## hydroxylated wurtzite ZnO(0001), with 5.6 bridging OH per nm², surface Zn atom (bonded to 4 O; 1.3 Å below the adsorbate-free surface's top heavy atom; one of 2 alike) beside the adsorbed product of the step O-ZnEt* + N2O → O-Zn(OEt)* + N2 (earlier: ZnEt2 binds at O-H and loses Et as C2H6), coverage 0.92 per nm²
r2SCAN ΔSCF on r2SCAN+rVV10 geometries results
remark: its lab check passed, but had no case like this; the slab has an unscreened polarization field; the slab's own field lowers the top's lines by roughly 0.2 eV against the substrate's; the product may have lower forms
core-level Zn 2p3/2 binding-energy shift (relative to the substrate's own line): 0.38 eV
initial-state part of the Zn 2p3/2 shift (relative to the substrate's own line): 0.26 eV